When an O atom (bonded to 2 Ga and 1 Zn; 3.78 Å from the defect) at an O vacancy (charge +2; the missing O was bonded to 1 In, 1 Ga and 2 Zn; nearest metals Ga at 1.9 Å, In at 2.1 Å, Zn at 2.5 Å, Zn at 2.5 Å and In at 3.7 Å) in InGaZnO₄ quenched into the amorphous state at 3 K ps⁻¹ is calculated with r²SCAN (remark: not checked against measurements; a learned potential made the glass; without the cell's charged background, about 0.2 eV higher per unit of positive charge; with the core hole its sign may differ), the O 1s BE shift (initial state only) vs. mean O BE of the defect-free film is 0.34 eV and the defect-induced initial-state shift in the O 1s binding energy of the same atom is 0.07 eV.

When C₂H₅* on Al-terminated Al₃Ti(110) is calculated with optB88-vdW//rev-vdW-DF2 (remark: the same calculation in rev-vdW-DF2 missed its lab check), the energy of formation from CH₄(g) and H₂(g) is 1.12 eV.

We ran transition-state theory on r2SCAN+rVV10 on the reaction Ru(EtCp)2 → C14H17Ru* + H* (by C-H scission; Ru(EtCp)2 = bis(ethylcyclopentadienyl)ruthenium) at a full inhibitor layer of butylphosphonic acid (bound by BuPO3H2 → PC4H10O3* + ½ H2; 5.4 per nm²) on W (110), bare (A = 1.48 nm², P = 10 Pa) (remark: not checked against measurements; a structure isn't fully relaxed; from a constrained structure, not a true saddle; the final products' energy is unknown; the inhibitors move aside, over an unknown barrier; with estimated vibrations) and found that its log10 of net reaction events per site per second at 150 °C, disregarding competing reactions is -64.9, its log10 of net reaction events per site per second at 250 °C, disregarding competing reactions is -52.8 and its log10 of net reaction events per site per second at 350 °C, disregarding competing reactions is -44.6.

We ran GGA-PBEsol on In on Al's site in AlSb (F-43m) (neutral) (remark: its small supercell probably lowers the symmetry) and found that its on-site force constant of In along the softest direction is 7.4 eV/Å², its on-site force constant of In along the intermediate principal axis is 7.4 eV/Å² and its on-site force constant of In along the stiffest direction is 7.5 eV/Å².

We ran TASK on r2SCAN geometries on the coherent twin boundary on (111) in InAs (F-43m) (a rotation twin, repeated every 36 Å) (remark: not checked against measurements) and found that its theoretical band gap of the unfaulted crystal is 0.678 eV.

When a C atom (in C9H24HfN3; bonded to 2 H, N and C; one of 3 alike) of the adsorbed product of the step O-H* + Hf(NEtMe)4 → O-Hf(NEtMe)3* + HNEtMe on Ge(100)-(2×1), with one OH and one H on each dimer, and every OH on the same side of the row (coverage 0.78 per nm²) is calculated with r2SCAN ΔSCF on r2SCAN+rVV10 geometries (remark: not checked against measurements; the product may have lower forms), the carbon 1s core-electron binding energy shift (ΔCEBE) from C bonded to 2 H, N and C in gaseous tetrakis(ethylmethylamino)hafnium is -0.56 eV, the initial-state part of the C 1s shift (relative to C bonded to 2 H, N and C in gaseous Hf(NEtMe)4) is 0.43 eV and the final-state (screening) part of the C 1s shift (relative to C bonded to 2 H, N and C in gaseous Hf(NEtMe)4) is -0.99 eV.

We ran rev-vdW-DF2//r2SCAN+rVV10 on the reaction O-[C3H9Si]* + HfCp2Me2 → O-Hf(C5H5)2Me* + [C3H9Si]Me (HfCp2Me2 = bis(cyclopentadienyl)dimethylhafnium) at a full inhibitor layer of (dimethylamino)trimethylsilane (bound by SiMe3(NMe2) + H* → SiC3H9* + C2H7N; 2.5 per nm²), less one molecule per cell, on amorphous HfO₂ surface with an OH density of 6.7 nm⁻² (cell footprint 1.19 nm²) (remark: not checked against measurements; a higher saddle may lie on the way; an unconfirmed saddle; one patch of a glass that a learned potential made) and found that its E_TS relative to the separated reactants is 2.45 eV and its activation energy from the adsorbed state is 3.32 eV.

When a surface Mo atom (bonded to O and 10 Mo, and to O of the adsorbate; 1.1 Å below the adsorbate-free surface's top heavy atom; one of 3 alike) beside intact adsorbed RuO4 on p(2×1)-O/Mo(110) (0.5 ML, threefold hollow) (adsorbate coverage of 0.89 per nm²) is calculated with PBEsol ΔSCF on r2SCAN+rVV10 geometries (remark: its lab check passed, but had no case like this; partly dissociated, with a bond stretched by over 18%; at best metastable, as a reacted form is lower; a bond of the surface opens), the Mo 3d5/2 binding energy (referenced to the Fermi level, calibrated to one measured line) is 228.18 eV and the Mo 3d5/2 chemical shift referenced to the substrate's own Mo 3d5/2 line is 0.29 eV.